Relaxed structures from a DFT study of F on O's site next to Zn on Ga's site in Ga2O3 (C2/m); on the Ga site with 4 O at a mean 1.84 Å and the O site with 3 Ga at a mean 1.91 Å

They can include metastable forms, forms that only their symmetry keeps from distorting, and reference structures, such as a clean host or a free molecule. Many lattices were held, and may come from another functional. Learned potentials proposed many of the starting structures, and made any amorphous part.

A supercell with the defect (1 F, 67 Ga, 101 O and 1 Zn atoms, charge +1, net moment 1 μB), relaxed in HSE06:
170
Lattice="-3.3507 -4.5598 -11.2842 -1.3888 -12.1593 5.641 -10.8679 6.0797 -5.6454" pbc="T T T"
Ga -13.51 1.517 -15.267
O -13.083 -4.555 -13.489
O -13.077 -1.514 -13.495
O -13.07 1.516 -13.49
Ga -10.202 -3.02 -12.919
Ga -10.177 0.004 -12.944
O -9.194 -1.52 -12.639
O -9.241 -4.556 -12.424
Ga -13.432 -6.082 -12.341
Ga -13.44 -3.024 -12.349
Ga -13.414 0.003 -12.333
O -5.337 -4.532 -11.663
O -11.557 -3.029 -11.652
O -11.548 -6.064 -11.645
O -11.518 -0.003 -11.648
O -7.34 -6.074 -11.023
O -13.57 -7.593 -10.923
O -13.625 -4.553 -10.928
O -7.412 -3.036 -10.922
O -13.58 -1.517 -10.921
Ga -5.538 -6.083 -10.25
Ga -11.791 -4.553 -10.276
Ga -11.679 -10.646 -10.237
Ga -11.692 -7.619 -10.229
Ga -5.524 -3.044 -10.243
Ga -11.683 -1.512 -10.244
Ga -11.687 1.519 -10.241
O -9.768 -4.48 -10.095
O -9.838 -7.677 -9.893
O -3.638 -6.077 -9.917
O -9.76 -1.509 -9.906
O -9.777 1.523 -9.911
Zn -8.783 -6.148 -9.822
Ga -8.791 -9.129 -9.617
Ga -8.707 -2.975 -9.621
Ga -8.781 0.018 -9.62
O -12.025 -12.167 -9.075
O -12.07 -9.139 -9.074
O -5.916 -7.588 -9.085
O -12.001 -6.055 -9.094
O -5.901 -4.563 -9.086
O -11.995 -3.051 -9.091
O -5.908 -1.532 -9.076
O -12.023 -0.004 -9.08
O -12.013 3.041 -9.086
O -8.32 -12.178 -7.854
F -8.331 -6.065 -7.851
O -8.33 -9.118 -7.83
O -8.342 -3.061 -7.841
O -8.312 0.003 -7.847
Ga -5.455 -10.638 -7.308
Ga -11.566 -9.124 -7.317
Ga -5.452 -7.594 -7.315
Ga -11.563 -6.082 -7.319
Ga -5.433 -4.554 -7.316
Ga -11.56 -3.042 -7.311
Ga -5.44 -1.521 -7.304
Ga -11.569 -0.004 -7.305
Ga -11.548 3.03 -7.313
O -10.53 -4.568 -7.105
O -4.464 -12.157 -7.02
O -10.573 -10.639 -7.013
O -4.476 -9.113 -7.015
O -10.56 -7.595 -7.035
O -4.462 -6.079 -7.011
O -4.449 -3.038 -7.015
O -10.572 -1.525 -7.017
O -10.565 1.507 -7.021
O -10.558 4.55 -7.03
Ga -8.664 -13.69 -6.693
Ga -8.663 -10.668 -6.699
Ga -2.531 -3.038 -6.7
Ga -8.668 -1.494 -6.686
Ga -8.664 1.523 -6.678
Ga -8.706 -7.694 -6.585
Ga -8.693 -4.482 -6.572
O -6.776 -13.682 -6.012
O -6.787 -10.636 -6
O -12.899 -9.115 -6.015
O -6.813 -7.576 -6.029
O -12.893 -6.074 -6.024
O -6.801 -4.571 -6.03
O -6.784 -1.531 -6
O -6.777 1.513 -5.989
O -8.833 -12.162 -5.28
O -8.851 -6.074 -5.321
O -2.701 -4.557 -5.28
O -8.835 -3.019 -5.252
O -2.694 -1.516 -5.293
O -8.831 -0.004 -5.269
O -8.825 3.027 -5.268
O -8.84 -9.134 -5.245
Ga -6.952 -12.17 -4.592
Ga -6.947 -9.133 -4.573
Ga -13.067 -7.602 -4.606
Ga -6.93 -6.078 -4.602
Ga -6.927 -3.024 -4.572
Ga -6.944 0.006 -4.593
Ga -6.94 3.037 -4.584
O -5.017 -15.2 -4.269
O -5.047 -12.169 -4.269
O -5.049 -9.107 -4.273
O -11.15 -7.599 -4.291
O -5.032 -6.076 -4.277
O -11.143 -4.555 -4.32
O -5.028 -3.045 -4.286
O -11.168 -1.513 -4.275
O -11.169 1.523 -4.269
O -5.042 -0.004 -4.249
Ga -4.039 -13.678 -3.982
Ga -4.088 -10.639 -3.975
Ga -10.191 -9.122 -3.952
Ga -4.046 -7.595 -3.979
Ga -10.178 -6.078 -3.982
Ga -4.037 -4.562 -3.983
Ga -10.194 -3.028 -3.962
Ga -4.04 -1.523 -4.013
Ga -10.183 0.007 -3.979
Ga -10.177 3.041 -3.986
O -7.285 -10.65 -3.427
O -7.293 -7.591 -3.447
O -7.281 -4.556 -3.446
O -7.26 -1.501 -3.412
O -7.263 1.505 -3.408
O -3.579 -13.672 -2.211
O -3.594 -10.637 -2.213
O -9.701 -9.123 -2.195
O -3.585 -7.599 -2.208
O -9.709 -6.081 -2.219
O -3.589 -4.558 -2.21
O -9.706 -3.034 -2.207
O -3.593 -1.511 -2.248
O -3.626 1.498 -2.203
Ga -6.83 -10.642 -1.652
Ga -6.831 -7.598 -1.667
Ga -6.823 -4.559 -1.66
Ga -6.852 -1.534 -1.635
O -5.844 -12.163 -1.362
O -5.844 -9.119 -1.381
O -5.84 -6.081 -1.379
O -11.945 -4.549 -1.395
O -5.839 -3.033 -1.366
Ga -3.925 -12.158 -1.055
Ga -3.93 -9.117 -1.053
Ga -10.045 -4.562 -1.05
Ga -3.902 -3.031 -1.065
Ga -10.044 -7.599 -1.043
Ga -3.929 -6.076 -1.046
Ga -3.856 -0.022 -1.048
O -2.029 -9.132 -0.377
O -8.164 -7.605 -0.363
O -2.04 -6.088 -0.365
O -8.175 -4.572 -0.376
O -2.01 -3.067 -0.376
O -4.091 -10.646 0.359
O -4.091 -7.611 0.357
O -10.219 -6.089 0.353
O -4.096 -4.561 0.364
Ga -2.201 -10.639 1.034
Ga -2.211 -7.595 1.045
Ga -2.213 -4.556 1.041
O -6.419 -9.13 1.371
O -6.421 -6.098 1.381
Ga -5.432 -10.647 1.652
Ga -5.43 -7.611 1.654
O -2.52 -12.158 2.193
O -2.539 -9.126 2.196
O -2.558 -6.078 2.203
Ga -2.046 -12.159 3.964
Ga -2.09 -9.122 3.974
